DFT results

TaCu5Au4 [C2/m] by SevenNet-0 (machine-learned potential) (remark: without LO-TO splitting) -> highest zone-center phonon frequency 205 cm-1
PtSn4 [Ccce], +1% uniaxial strain along [100], other dimensions held by PET-OMat-S (machine-learned potential) -> energy relative to the unstrained cell 0.674 meV/atom, uniaxial stress, positive in tension 0.898 GPa
L12 niobium trialuminide by r²SCAN -> volume 15.7 Å³/atom
PbGa2 [I4/mmm] by HSE06 -> density of states within about 0.2 eV of the Fermi level 0.419 states/eV per atom
LiSbO3 [R-3c] by vdW-DF -> hole mass (harmonic mean over directions) 2.494 m_e
YTaBi2O8 [Immm] by HSE06 (remark: doubtful: it includes the strain energy of another functional's geometry) -> energy relative to the Cmmm order -19.41 meV/atom
Cs2TiF2I4 [C2/m], on the lattice of Cs2TiF2Br4 by r²SCAN -> reflectance at 589 nm 11.67 %, refractive index at 589 nm 2.021, extinction coefficient at 589 nm 0.161, refractive index at 193 nm 2.532, extinction coefficient at 193 nm 0.729
Cs2KSbF6 [Fm-3m] by HSE06+BSE -> binding energy of the lowest direct exciton 1.524 eV, energy of the lowest bright exciton 3.981 eV, refractive index at 589 nm with excitons 1.718
Ir3Co2 [I4/mmm] by PET-OMat-S (machine-learned potential) -> volume 13.1 Å³/atom
Mg5PdIn [P4/mmm] by HSE06 -> volume 21.3 Å³/atom
KCuF6 [R-3] by LDA (remark: doubtful) -> mean electron effective mass 4.38 m_e
Hf2Sn3S4Se6 [P3m1] by HSE06+D3(BJ) -> calculated band gap 1.14 eV
YFeCd5 [P4/mmm], on the lattice of YFeIn5 by PBEsol -> density of states within about 0.4 eV of the Fermi level 0.901 states/eV per atom, shear modulus (Hill average) 23.47 GPa, Young's modulus (Hill average) 62.47 GPa, largest spin moment on one atom 2.557 μB, Poisson's ratio (Hill average) 0.331, longitudinal speed of sound in a polycrystal 3.478 km/s
TiVCr2N4 [Pmmm] by PET-OMat-S (machine-learned potential) -> bulk modulus 245 GPa
Fe3Ni2 [P4/mmm] by PBEsol -> formation energy -0.02 eV/atom
YGa [Cmcm], -1% uniaxial strain along [100] by HSE12s -> calculated band gap 0.00 eV
Mg3Hg4Se2Te5 [R3m], at 4 GPa by HSE06 -> calculated band gap 0.74 eV
MnN2Se2 [P-3m1] by rev-vdW-DF2+SOC -> net magnetic moment 0.53 μB/atom
Fe2CoPt3 [P2/m] by PBEsol -> net magnetic moment 1.46 μB/atom
Mg2SiS4 [P-3m1] by TPSSh -> calculated band gap 3.24 eV
LaCoPb [P4/nmm] by WC -> net magnetic moment 0.28 μB/atom
Cd3MgS2Te2 [Pmm2], +1.6% biaxial strain in the (100) plane, other dimensions held by MS2 -> hole mass (harmonic mean over directions) 0.321 m_e
Nb8Al [I4/mmm], on the lattice of Nb8In by r²SCAN -> density of states within about 0.2 eV of the Fermi level 1.075 states/eV per atom, shear modulus (Hill average) 19.32 GPa, Young's modulus (Hill average) 55.49 GPa, elastic constant C11 166.7 GPa, elastic constant C12 154.2 GPa, elastic constant C13 116.7 GPa
SrHfP2O8 [P-3m1] by LAK -> mean electron effective mass 0.70 m_e